{"compound": "rutile magnesium fluoride", "system": "-3% uniaxial strain along [100]", "method": "SevenNet-0 (machine-learned potential)", "energy relative to the unstrained structure [meV per atom]": 2.567, "uniaxial stress (tension positive) [GPa]": -2.397}
{"compound": "α-quartz silica", "space_group": "P3_221, No. 154", "system": "+2.25% uniaxial strain along [0001], other dimensions held", "method": "MACE-MPA-0 (machine-learned potential)", "energy relative to the unstrained structure [meV per atom]": 1.945, "uniaxial stress (tension positive) [GPa]": 2.072}
{"compound": "GaAlN2", "space_group": "P3m1", "system": "-0.5% uniaxial strain along [1-100]", "method": "DFT-PBEsol", "energy relative to the unstrained structure [meV per atom]": 0.275, "uniaxial stress (tension positive) [GPa]": -1.520}
{"compound": "wurtzite indium antimonide", "system": "+1% biaxial strain in the (0001) plane", "method": "DFT (LDA)", "energy relative to the unstrained structure [meV per atom]": 1.976, "mean in-plane stress σ∥ (positive = tensile) [GPa]": 0.945}
{"compound": "InGaS3", "space_group": "R3c", "system": "+1.6% biaxial strain in the (0001) plane", "method": "PET-OMAD-S (machine-learned potential)", "energy relative to the unstrained structure [meV per atom]": 5.257, "mean in-plane stress σ∥ (positive = tensile) [GPa]": 2.588}
{"compound": "Ga2AlSb3", "space_group": "Imm2, No. 44", "system": "-1% uniaxial strain along [100]", "method": "PET-OMat-S (machine-learned potential)", "energy relative to the unstrained structure [meV per atom]": 0.768, "uniaxial stress (tension positive) [GPa]": -0.807}
{"compound": "Li2NbOsO6", "space_group": "R3", "system": "-0.8% biaxial strain in the (0001) plane", "method": "DFT-PBEsol", "remark": "doubtful", "energy relative to the unstrained structure [meV per atom]": 0.845, "mean in-plane stress σ∥ (positive = tensile) [GPa]": -1.657}
{"compound": "rock-salt SrS", "space_group": "Fm-3m", "system": "+2.4% biaxial strain in the (110) plane", "method": "PET-MAD-S 1.6 (machine-learned potential)", "energy relative to the unstrained structure [meV per atom]": 10.04, "mean in-plane stress σ∥ (positive = tensile) [GPa]": 2.370}
{"compound": "GdPtHgCd", "space_group": "F-43m, No. 216", "system": "+2.4% uniaxial strain along [111], other dimensions held", "method": "SevenNet-l3i5 (machine-learned potential)", "energy relative to the unstrained structure [meV per atom]": 3.218, "uniaxial stress (tension positive) [GPa]": 1.823}
{"compound": "γ-InSe", "space_group": "R3m", "system": "+2.25% uniaxial strain along [11-20], other dimensions held", "method": "PBE+D3(BJ)", "energy relative to the unstrained structure [meV per atom]": 2.843, "uniaxial stress (tension positive) [GPa]": 1.353}
{"compound": "RbLiTa2O6", "space_group": "Pmm2, No. 25", "system": "+1% uniaxial strain along [100]", "method": "DFT-PBEsol", "energy relative to the unstrained structure [meV per atom]": 1.291, "uniaxial stress (tension positive) [GPa]": 3.445}
{"compound": "GeBi2Sb2Te7", "space_group": "P-3m1, No. 164", "system": "+3% biaxial strain in the (0001) plane", "method": "rev-vdW-DF2", "energy relative to the unstrained structure [meV per atom]": 11.37, "mean in-plane stress σ∥ (positive = tensile) [GPa]": 1.826}